1. FeTlSe$_{2}$ (space group C2/m, monoclinic): DFT (r2SCAN) (remark: not the ground state; doubtful) calculated electronic band gap 0.00 eV; vs observed: band gap = 0.68 eV (electrical conductivity vs temperature)
2. Al$_{5}$CuRu$_{4}$ (space group P4/mmm, tetragonal), under uniaxial strain of -3% in the [100] direction: DFT-PBEsol calculated electronic band gap 0.00 eV
3. 8H-carborundum, +5.4% shear deformation between [11-20] and [1-100]: GW (G₀W₀@HSE06) calculated direct band gap 3.819 eV, median photon energy of the optical transitions 8.759 eV; vs observed: unstrained SiC (3C, F-43m): smallest direct gap = 6.0 eV (298 K)
4. ZnAl2GeN4 (space group I-42m): optPBE-vdW compression modulus 178 GPa
5. Ca2OS (space group I-42d): DFT-PBEsol hole effective mass (harmonic mean over directions) 2.575 m0
6. C$_{15}$H$_{7}$Cl$_{2}$N$_{4}$O$_{2}$ (space group P2$_{1}$/c, monoclinic), P = 0.5 GPa: r2SCAN+D3(BJ) hole effective mass (harmonic mean over directions) 1.046 m0
7. Zn$_{4}$Cd$_{2}$Sc$_{8}$AlMg (space group P2/m, monoclinic): DFT-PBEsol density of states N(E) averaged over approximately E$_{F}$ ± 0.4 eV 0.843 states/eV per atom
8. SnHgAs$_{2}$ (space group Cm, monoclinic): HSEsol density of states N(E) averaged over approximately E$_{F}$ ± 0.2 eV 0.128 states/eV per atom
9. Y2Si2O7 (space group P21/m), -1% biaxial strain in the (001) plane: DFT (r2SCAN) (remark: doubtful) hole effective mass (harmonic mean over directions) 4.444 m0
10. AlGa$_{3}$Co$_{4}$ (space group R-3m, rhombohedral), P = 1.5 GPa: DFT-PBEsol density of states N(E) averaged over approximately E$_{F}$ ± 0.2 eV 0.638 states/eV per atom
11. HgGeS (space group Pmn21): DFT-PBEsol (remark: without LO-TO splitting) highest Γ-point phonon frequency 282 1/cm
12. WOBr4 (space group I4), -2.25% biaxial strain in the (001) plane: DFT (LDA) V/N 22.6 Å3/atom
13. Nb4Al (space group Fmmm), +0.75% uniaxial strain along [001]: DFT (r2SCAN) density of states N(E) averaged over approximately E$_{F}$ ± 0.2 eV 0.909 states/eV per atom, strain energy 0.367 meV/atom, uniaxial stress (tension positive) 1.352 GPa
14. Ba2Rh2Zn (space group R-3m), -0.8% biaxial strain in the (10-10) plane: DFT-PBEsol lattice strain perpendicular to the (10-10) planes 0.259 %
15. PtCuSc$_{3}$ (space group P2/m, monoclinic): hybrid DFT (HSE06) ΔE$_{f}$ -0.66 eV atom⁻¹
16. chalcopyrite magnesium silicon diphosphide, under uniaxial strain of -4.5% in the [110] direction: LAK m$_{e}$* 0.36 m0
17. CdK$_{4}$AsP (space group R3m, rhombohedral): PET-OMat-S (machine-learned potential) elastic modulus C$_{44}$ 4.72 GPa, ν (Hill average) 0.295, longitudinal sound speed in the polycrystalline material 3.277 km s⁻¹, polycrystalline transverse sound velocity 1.766 km s⁻¹, θ$_{D}$ from the mean sound velocity 174.3 K
18. LuBiH2O2S2 (space group Pm), on the lattice of YLuH2O2S2: DFT (r2SCAN) calculated direct band gap 2.430 eV
19. Mn$_{2}$HfBa$_{3}$O$_{9}$ (space group P3m1, trigonal): rSCAN (remark: doubtful: it includes the strain energy of another functional's geometry) ΔE$_{f}$ -2.94 eV atom⁻¹
20. Bi$_{3}$PtNi (space group P2$_{1}$/m, monoclinic), under uniaxial strain of +1.5% in the [001] direction, other dimensions fixed: DFT (LDA) calculated electronic band gap 0.00 eV
21. RhYH$_{6}$ (space group R-3m, rhombohedral): DFT-PBEsol hole effective mass (harmonic mean over directions) 0.222 m0
22. NiPdBa$_{2}$Sb$_{2}$ (space group P-6m2, hexagonal), (0001) plane strained biaxially by +2.4%: HISS (remark: doubtful) V/N 30.1 Å3/atom
23. AuNi2VS4 (space group P-42m): N12 (remark: doubtful: it includes the strain energy of another functional's geometry) ΔE$_{f}$ -0.46 eV atom⁻¹
24. Mo$_{3}$Ti (space group Immm, orthorhombic): DFT (r2SCAN) density of states N(E) averaged over approximately E$_{F}$ ± 0.2 eV 0.687 states/eV per atom